1. Y$_{4}$Pd$_{3}$Ge in #25, neutral vacancy on the yttrium sublattice (next to 1 Ge and 6 Pd), 32-atom simulation cell: r2SCAN+D3(BJ) electronic DOS in a window of about ±0.4 eV centered on the Fermi energy 0.545 states/eV per atom
2. MoSi2C3 in P63mc, neutral C vacancy (next to 3 Mo and 1 Si), 48-atom cell: GGA-PBEsol electronic DOS in a window of about ±0.4 eV centered on the Fermi energy 0.338 states/eV per atom
3. WZrSe$_{3}$Te in #164, indium-on-zirconium substitution, x_In = 16.7%: rev-vdW-DF2 electronic DOS in a window of about ±0.4 eV centered on the Fermi energy 0.281 states/eV per atom
4. Ba$_{2}$Cu$_{2}$BiS$_{5}$(0 1 0) in #12, film thickness 4.0 Å: HSE WF 4.59 eV
5. hexagonal La2O3 in P-3m1, Si substituting for O (6-fold site), 5.56% Si: r²SCAN (remark: doubtful: two programs disagree under PBEsol) largest on-site spin moment 0.477 Bohr magnetons
6. Ta$_{4}$Pt$_{4}$SiGe$_{3}$ in #6: HISS+SOC electronic DOS in a window of about ±0.4 eV centered on the Fermi energy 0.347 states/eV per atom
7. Hf2SnS6 in P-31m, sheet, 2 layers: DFT-LDA ionisation energy 6.74 eV
8. MgZn$_{2}$Te$_{3}$(1 0 0) in #119, film thickness 4.4 Å: DFT-LDA (remark: doubtful: it includes the strain energy of another functional's geometry) specific surface energy 0.41 J m-2
9. La$_{4}$HfAs$_{5}$(1 1 0) in #79, film thickness 13.3 Å: GGA-PBEsol specific surface energy 1.00 J m-2
10. Zr$_{2}$PdH$_{2}$, thin film exposing the (100) face, ≈8-Å-thick layer: GGA-PBEsol cell parameter a 3.161 Å, cell parameter along the b axis 12.55 Å, thickness between the outermost atoms 6.586 Å
11. Ag$_{4}$Mn$_{3}$Te$_{8}$ in #166, aluminum-on-manganese substitution, substituted fraction x = 1/6: PET-OMat-S (machine-learned potential) substitutional energy -0.49 eV
12. Ti$_{3}$FeN(1 1 0) in #63, film thickness 8.6 Å: HSE calculated bandgap 0.00 eV